Simulation summary

| compound | symmetry | case | method | remark | result |
|---|---|---|---|---|---|
| orthorhombic TiSi₂ | Fddd | C54-type structure, setting with b < a < c, [101] tensile loading, remaining stresses relaxed to zero | RPBE | the same calculation in r2SCAN missed its lab check | ideal tensile strength σ_ideal at the first Cauchy stress maximum 20.0 GPa |
| OH-terminated α-cristobalite SiO₂(101) bearing 4.9 single Si–OH groups per square nanometer | - | C atom (in CHCl3MoO2; bonded to H and 2 O) of the adsorbed product of the step O-MoCl4* + HCOOH → O-MoCl3(O2CH)* + HCl (earlier: MoCl5 binds at O-H and loses Cl as HCl), θ = 0.61 nm⁻² | r²SCAN+rVV10 | the product may have lower forms | bond length d(C-H) 1.09 Å; smallest bond length d(C–O) 1.25 Å; longest C-O bond distance 1.27 Å; height above the topmost non-hydrogen atom of the adsorbate-free surface 2.4 Å |
| clean (110) facet of Mo | - | reaction Mo(cht)(CO)3 → Mo(cht)(CO)2* + CO* (Mo(cht)(CO)3 = tricarbonyl(cycloheptatriene)molybdenum) at a full inhibitor layer of (dimethylamino)trimethylsilane (bound by SiMe3(NMe2) → SiC5H14N* + ½ H2; 2.0 per nm²), less one molecule per cell,, surface cell area 1.54 nm² | rev-vdW-DF2//r²SCAN+rVV10 | not checked against measurements | ΔE_rxn (separated reactants → adsorbed products) -5.30 eV |
| unpassivated Ru(0001) surface | - | reaction H2 → H* + H* (dissociative adsorption), 1.01 nm² supercell | r²SCAN+rVV10 | this method missed its lab check on barriers | Ea from the adsorbed state 0.02 eV; ETS relative to separated reactants -0.66 eV; reverse reaction barrier 0.71 eV |
| cubic Si | Fd3̄m | interstitial Na at the extrinsic stacking fault on (111), q = +1, with respect to the lowest-energy site in the bulk | PBEsol on rescaled r²SCAN geometries (VASP) | not checked against measurements | segregation energy at a site with 4 silicon neighbours, 0.4 Å from the fault centre -0.020 eV; segregation energy at a site with 6 silicon neighbours, 3.1 Å from the fault centre -0.696 eV |
| rearranged form of amorphous InGaZnO4 with OH, after adsorbing 1.7 HCl per nm² | - | reaction HCl(g) → HCl(surface, split or whole), 1.16 nm² cell | HSE06//r²SCAN+rVV10 | not checked against measurements; a rebuilt layer, which a real surface needn't reach; one patch of a glass that a learned potential made | mean energy of reaction for building up this coverage from zero -1.62 eV; mean differential reaction energy over the coverage step from 0.9 per nm² to this coverage -1.49 eV |
| inward diffusive transport of O at the mixed Al–Co termination of CoAl(110) | - | 1.5 O atoms/nm², from the lowest-energy site within 2.15 Å below the surface to the lowest-energy site at a depth of 2.15–4.3 Å | rev-vdW-DF2 + harmonic transition-state theory | not checked against measurements | log₁₀[k(200 °C)/s⁻¹] 5.0; log₁₀[k(300 °C)/s⁻¹] 6.4; log₁₀[k(400 °C)/s⁻¹] 7.4 |
| amorphous In-Zn oxide (In:Zn = 1:3) | - | O atom (bonded to 1 In and 2 Zn at 1.98 to 2.08 Å), defect-free, quenched sample 1 | HSE06 on r²SCAN geometries | such values missed their lab check; a learned potential made the glass | C_Q (e²qQ/h) of ¹⁷O 2.53 MHz |